Calculated properties

## monoclinic-phase HfO$_2$ ($\bar{1}$11), bare, then loaded with HBr at 0.8 per square nanometre, recoil ejection of H from the surface, single recoil event of 5.704 eV, H knocked outward at 0° to the surface normal, starting 0.39 Å below the highest atom, 1 H-O bond to the substrate, 1.31 nm² supercell at 0 K
r2SCAN molecular dynamics results
force pulling the H back (at 1.74 fs): 5.38 eV/Å
force pulling the H back (at 4.18 fs): 4.06 eV/Å
force pulling the H back (at 9.28 fs): 0.55 eV/Å
force pulling the H back (at 18.51 fs): 0.01 eV/Å

## initially bare Si(100), with buckled dimers (p(2×2)), then modified (added HCl: 5.1 per nm²), recoil ejection of H from the surface, kick along the outward normal to the H atom, which has 1 H-Si bond to the surface and lies 0.81 Å below the highest atom, 1.18 nm² cell at 0 K, one trajectory after a recoil of 3.906 eV
r2SCAN molecular dynamics results
force pulling the H back (at 83.64 fs): -0.02 eV/Å